{"compound": "cubic Al1 Mo1 Ti1", "space_group": "F4̄3m, No. 216", "method": "MACE-MPA-0 (machine-learned potential)", "remark": "without LO-TO splitting", "maximum zone-center phonon frequency (no LO-TO splitting) [1/cm]": 233}
{"compound": "cubic Ag2 Mg3 Se4", "space_group": "P4̄3m, No. 215", "method": "HSE06@PBE", "calculated VBM–CBM gap [eV]": 1.8}